Simulation summary

compound & symmetry & system & lab value & method & result \\
\hline
iron(II) oxide & P4$_2$/mmc & - & - & r²SCANh & computed band gap 0.8 eV \\
Sc$_4$N$_3$ & Cmmm & no spin & - & DFT-r2SCAN & cell volume per atom 13 Å3/atom \\
LiCuMn$_3$Se$_4$ & P$\bar{4}$2m & - & - & DFT-r2SCAN & D$_{calc}$ 4.57 g cm⁻³; decomposition energy ΔE$_d$ (compound minus competing phases) 52 meV atom⁻¹; cohesive energy (E$_{coh}$) 3.65 eV per atom \\
ZrMo$_3$N (1 1 0) surface & P4/mmm & - & - & DFT-r2SCAN & E$_{vac}$ − E$_F$ 4.1 eV \\
Lu$_3$FeCo$_2$C$_3$ & P4$_2$/mmc & - & - & DFT-r2SCAN & formation energy from the elements -0.4 eV per atom \\
HfV2Co & Pmn21 & - & - & DFT-r2SCAN & D$_{calc}$ 9.68 g cm⁻³; cohesive energy (E$_{coh}$) 5.26 eV per atom; electronic density of states at the Fermi level N(E$_F$) 0.758 per eV per atom \\
ClF·HF & P2$_1$/m & - & - & rev-vdW-DF2 & cell volume per atom 15 Å3/atom \\
yttrium(III) selenide & Immm & - & - & r²SCAN+rVV10 & formation energy from the elements -2.2 eV per atom \\
Ti$_7$B$_3$ & Pmn2$_1$ & - & - & DFT-r2SCAN & magnetic moment 0.0 μ_B/atom \\
tantalum trisulfide & P2$_1$/m & - & TaS3 (monoclinic, P21/m): density 6.2 g/cm³ (X-ray diffraction) & r²SCAN+rVV10 & D$_{calc}$ 6.14 g cm⁻³; cohesive energy (E$_{coh}$) 5.35 eV per atom \\
Nb4V3Mn11 & P-3m1 & (10-11) surface & - & DFT-PBEsol & surface formation energy 3.3 J/m^2 \\
SrLa$_2$MnO$_6$ & Pc & - & - & r²SCAN+U & maximum on-site magnetic moment 2.67 Bohr magnetons; net magnetization 0.00 T; min(E$_{non}$-FM) − E$_{FM}$ -2 meV per magnetic atom \\